DFT results

compound & functional & remark & result \\
\hline
Hf adatom on Nb(110) & PBEsol & the same calculation in r2SCAN+rVV10 missed its lab check on barriers & lowest-barrier direction's hop activation energy 0.263 eV \\
single Cr adatom on one-layer MoSe2 & PBEsol & the same calculation in r2SCAN+rVV10 missed its lab check on barriers; a closer site of lower spin may have been missed & lowest-barrier direction's hop activation energy 0.296 eV \\
a single Mo adatom on monolayer h-BN under 1.5% of biaxial tension & rev-vdW-DF2 & the same calculation in r2SCAN+rVV10 missed its lab check on barriers; a barrier under about 0.01 eV isn't resolved & lowest-barrier direction's hop activation energy 0.003 eV \\
single Co adatom on Ta(110) with 0.25 ML Ir substituted into the top layer & r2SCAN+rVV10 & not checked against measurements; the added element's arrangement is assumed & lowest-barrier direction's hop activation energy 0.853 eV; adatom–surface atom exchange barrier, E_ex 1.000 eV \\
a single Ge adatom on Ru(0001), with a full layer of H in fcc hollows & rev-vdW-DF2 & the same calculation in r2SCAN+rVV10 missed its lab check on barriers & lowest-barrier direction's hop activation energy 0.872 eV \\
a single Bi adatom on bare β-Mo2N(001) & RPBE & the same calculation in r2SCAN+rVV10 missed its lab check on barriers & lowest-barrier direction's hop activation energy 1.396 eV \\
Ti adatom on Rh(111) & RPBE & the same calculation in r2SCAN+rVV10 missed its lab check on barriers & lowest-barrier direction's hop activation energy 0.282 eV \\
a single Co adatom on Cu(100) with Ir in a quarter of its top layer & RPBE & not checked against measurements; the adatom is partly embedded, or the surface buckles under it; the added element's arrangement is assumed & lowest-barrier direction's hop activation energy 0.478 eV \\
Bi adatom on Pd(111) & r2SCAN+rVV10 & this method missed its lab check on barriers; the slab's magnetism may be an artefact & lowest-barrier direction's hop activation energy 0.119 eV \\
one Au adatom on the Ir(111) surface biaxially compressed by 3% & PBEsol & not checked against measurements & lowest-barrier direction's hop activation energy 0.153 eV \\
isolated Na atom on pristine W2N(001) (tetragonal, prototype β-Mo2N) & r2SCAN+rVV10 & this method missed its lab check on barriers; the slab's magnetism may be an artefact; the surface is metastable, as it has a lower form & lowest-barrier direction's hop activation energy 0.188 eV \\
lone Ge adatom on otherwise adsorbate-free α-Al2O3(0001) & HSE06//r2SCAN+rVV10 & the same calculation in r2SCAN+rVV10 missed its lab check on barriers & lowest-barrier direction's hop activation energy 0.383 eV \\